DFT results

orthorhombic Sc₂Ge [Pnma] by r2SCAN+rVV10 → density 4.51 g/cm³, energy above competing phases 79 meV/atom, cohesive energy 4.92 eV/atom, states at Fermi level 0.44 per eV per atom
tetragonal CuPdZr [P4/nmm] by r2SCAN+rVV10 → density 8.94 g/cm³, energy above competing phases 25 meV/atom, cohesive energy 5.34 eV/atom, states at Fermi level 0.38 per eV per atom
(001) tetragonal Mo₃Ta₂ surface [I4/mmm], sites: 1 by RPA, on RPBE's structures → adsorption energy of H in the RPA -0.78 eV
orthorhombic ZrSr₂O₄ [Pbam] by r2SCAN meta-GGA → formation energy -3.40 eV/atom
rhombohedral Zr₃MnS₈ [R3̄m] by r2SCAN+rVV10 → formation energy -1.48 eV/atom
tetragonal CdCu₂GeTe₄ [I4̄2m] by DFT (PBEsol) → volume 27.9 Å³/atom
orthorhombic Ga₅P₃Te₃ [Pmm2] by HSE06 hybrid DFT → theoretical band gap 0.33 eV
orthorhombic NbSeS [Pnma] by r2SCAN+rVV10 → exfoliation energy 22.4 meV/Å², exfoliation energy without the dispersion term 4.22 meV/Å²